At the r²SCAN level, polar orthorhombic ZrO2 (space group 29) with cation-site Ca at 3.12% and compensating O vacancies on 1.56% of the O sublattice (clamped to the polar phase's (111) plane at -2% biaxial strain, in its own lowest orientation, one quasi-random Zr31CaO63 cell) (remark: not checked against measurements) shows an energy difference from the polar Pca2_1 film, E − E_film(Pca2_1) of 0.0 meV per formula unit.